| Crystal | Space group | Method | Remark | Energy of mixing from Sr3P2 and Sr3As2 in the P-3m1 structure [meV/atom] |
|---|---|---|---|---|
| ordered Sr3As1.5P0.5 | #8 | HSE06 | doubtful: it includes the strain energy of another functional's geometry | 1.937 |